Simulation summary

binary-encounter-Bethe (BEB) theory on G0W0 levels//ωB97X-D3(BJ) run on gaseous Ru(OAc)2, name: bis(acetato)ruthenium (remark: not checked against measurements) finished: Maxwellian electron-impact ionization rate coefficient at Te = 2 eV = 5.9e-16 m³/s, Maxwellian electron-impact ionization rate coefficient at Te = 3 eV = 4.4e-15 m³/s, Maxwellian electron-impact ionization rate coefficient at Te = 5 eV = 2.8e-14 m³/s, Maxwellian electron-impact ionization rate coefficient at Te = 10 eV = 1.4e-13 m³/s
binary-encounter-Bethe (BEB) theory on G0W0 levels//ωB97X-D3(BJ) run on gaseous IrCp(CO)(PH3), name: carbonyl(cyclopentadienyl)(phosphine)iridium (remark: not checked against measurements) finished: Maxwellian electron-impact ionization rate coefficient at Te = 2 eV = 2e-15 m³/s, Maxwellian electron-impact ionization rate coefficient at Te = 3 eV = 1.1e-14 m³/s, Maxwellian electron-impact ionization rate coefficient at Te = 5 eV = 5.2e-14 m³/s, Maxwellian electron-impact ionization rate coefficient at Te = 10 eV = 2.2e-13 m³/s
binary-encounter-Bethe (BEB) theory on G0W0 levels//ωB97X-D3(BJ) run on gaseous triaz, name: the neutral radical of the 1,3-diisopropyltriazenido ligand (remark: not checked against measurements) finished: Maxwellian electron-impact ionization rate coefficient at Te = 2 eV = 4.9e-16 m³/s, Maxwellian electron-impact ionization rate coefficient at Te = 3 eV = 4e-15 m³/s, Maxwellian electron-impact ionization rate coefficient at Te = 5 eV = 2.8e-14 m³/s, Maxwellian electron-impact ionization rate coefficient at Te = 10 eV = 1.5e-13 m³/s
binary-encounter-Bethe (BEB) theory on Hartree-Fock orbitals with an ωB97M-V threshold run on gaseous LaEt2(OH), name: diethyl(hydroxo)lanthanum (remark: not checked against measurements) finished: Maxwellian electron-impact ionization rate coefficient at Te = 2 eV = 1.4e-15 m³/s, Maxwellian electron-impact ionization rate coefficient at Te = 3 eV = 7.3e-15 m³/s, Maxwellian electron-impact ionization rate coefficient at Te = 5 eV = 3.5e-14 m³/s, Maxwellian electron-impact ionization rate coefficient at Te = 10 eV = 1.5e-13 m³/s